First-principles data

crystal & space group & experiment & functional & calculated band gap [eV] \\
\hline
Ba$_{2}$O$_{3}$Zr & Immm, No. 71 & - & HSE06 & 0.0 \\
CaFeNiO$_{9}$P$_{2}$ & Pnma, No. 62 & - & HSE06 & 1.7 \\
MnPa$_{2}$Se$_{6}$ & P2$_{1}$/c, No. 14 & - & r2SCAN & 0.1 \\
InSc$_{2}$Zn$_{2}$ & P4/mbm, No. 127 & - & r2SCAN & 0.0 \\
Br$_{8}$Hg$_{3}$K$_{2}$ & C2/m, No. 12 & - & HSE06 & 3.4 \\
As$_{4}$La$_{2}$PdRh$_{3}$ & P-4m2, No. 115 & - & r2SCAN & 0.0 \\
Ag2S & P212121 & Ag2S (P21/c): band gap = 0.9 eV (300 K) & HSE06 & 0.1 \\
Ag2USb2S6 & C2/m & - & HSE06 & 1.5 \\